Computed values

Within r²SCAN, Au2 Ba2 Ga1 Lu1 Te6 (space group C2/m, No. 12) (remark: doubtful: it includes the strain energy of another functional's geometry) is found to have a heat of formation of -1.04 eV per atom.
Li1 Pt1 Ta1 Zn1 (space group F-43m, No. 216) was studied in LAK, where its heat of formation equals -0.52 eV per atom.
HfPtNi4 (space group F-43m) was studied in optB88-vdW (remark: doubtful: it includes the strain energy of another functional's geometry), where its heat of formation equals -0.53 eV per atom.
Br1 C1 N1 (space group P4/nmm, No. 129) was studied in rVV10, where its heat of formation equals 0.31 eV per atom. In the lab, Br1 C1 N1 (Pmmn) shows a formation enthalpy of 32.5 kcal/mol, or 0.47 eV/atom (298 K, alkaline hydrolysis calorimetry).
Within PET-MAD-S 1.6 (machine-learned potential), BaInTe2F (space group P4/mmm) is found to have a heat of formation of -1.68 eV per atom.
As7 Ga6 Y1 (space group R3m, No. 160) was studied in GGA-PBEsol, where its heat of formation equals -0.36 eV per atom.
Within LDA, SrLi2Pd (space group Cmcm) is found to have a heat of formation of -0.31 eV per atom.
RhCu3Al6 (space group P3m1) was studied in AM05, where its heat of formation equals -0.38 eV per atom.
Within PET-OMAD-S (machine-learned potential), Al1 Ba5 Ga5 (space group P-6m2, No. 187) is found to have a heat of formation of -0.37 eV per atom.
Co1 Ge3 Pd2 Ta3 (space group Amm2, No. 38) was studied in GGA-PBEsol, where its heat of formation equals -0.40 eV per atom.
Mo1 P2 (space group Pa-3, No. 205) was studied in optB86b-vdW (remark: doubtful: it includes the strain energy of another functional's geometry), where its heat of formation equals 0.23 eV per atom.
Within RPA@r2SCAN, Ga2 In1 Pt2 Sc1 (space group P-3m1, No. 164) is found to have a heat of formation of -0.76 eV per atom.
Within RPA@r2SCAN, Ca1 Pb2 (space group R-3m, No. 166) is found to have a heat of formation of -0.30 eV per atom.
Cs1 F2 I1 (space group P6_3/mmc, No. 194) was studied in PET-MAD-S 1.6 (machine-learned potential), where its heat of formation equals -2.10 eV per atom.
Cd2 Hg1 S1 Se2 (space group P-3m1, No. 164) was studied in r²SCAN, where its heat of formation equals -0.46 eV per atom.
Cd2 Pb3 Se2 Te3 (space group R3m, No. 160) was studied in r²SCAN, where its heat of formation equals -0.53 eV per atom.
ordered Fe2Si1.5Ge1.5 (space group C222, No. 21) was studied in MS1 (remark: doubtful: it includes the strain energy of another functional's geometry), where its heat of formation equals -0.12 eV per atom.
Ag1 Er1 La2 (space group I4/mmm, No. 139) was studied in MACE-MPA-0 (machine-learned potential), where its heat of formation equals -0.14 eV per atom.
C2 N4 Si1 (space group Pn-3m, No. 224) was studied in MACE-MPA-0 (machine-learned potential), where its heat of formation equals -0.30 eV per atom.
Ni6 Sb1 Si1 (space group P4/mmm, No. 123) was studied in TM, where its heat of formation equals -0.38 eV per atom.
Within TM, Al3 Co2 Ni1 (space group P4/mmm, No. 123) (remark: doubtful: it includes the strain energy of another functional's geometry) is found to have a heat of formation of -0.61 eV per atom.
Within SCAN+rVV10, Ba3 Ge2 Pb2 (space group Immm, No. 71) (remark: doubtful: it includes the strain energy of another functional's geometry) is found to have a heat of formation of -0.64 eV per atom.
Ti4HfSiN2 (space group P-6m2) was studied in GGA-PBEsol, where its heat of formation equals -1.20 eV per atom.
Within LAK, Al1 As4 B2 In1 (space group I-42m, No. 121) is found to have a heat of formation of 0.01 eV per atom.